Computed values

crystal & symmetry & system & method & remark & result \\
\hline
molybdenum trioxide (MoO3) & Ama2, orthorhombic & - & r²SCAN+rVV10 & - & bulk modulus 63 GPa \\
Si19C4 & P-43n, cubic & temperature: 900, bands: hse06, carriers: holes, doping: 19 & strained cells' stresses (r²SCAN) & - & longitudinal modulus, as AMSET was given it 194 GPa \\
AlIn3K4P4 & Pm, monoclinic & bands: hse06, direction: fastest, kelvin: 300, field: 100, length: 50 & ensemble Monte Carlo (on r²SCAN's valleys corrected by HSE06) & with couplings borrowed from higher states & maximum drift velocity of electrons 1.02 10⁷ cm/s; field at which electrons reach 90% of their maximum velocity 92 kV/cm; fall of the electrons' velocity between the field of its maximum and twice that field 17 %; drift velocity of electrons at 100 kV/cm 0.96 10⁷ cm/s; mean energy of electrons at 100 kV/cm 0.117 eV; mean velocity of electrons over their first 50 nm at 100 kV/cm 0.96 10⁷ cm/s \\
CrVO2(OH)2 & C2/m & - & r²SCAN+U+rVV10 & - & largest atomic moment 2.42 μB; magnetisation 0.00 T; lead of parallel spins over the best other order -4 meV per magnetic atom \\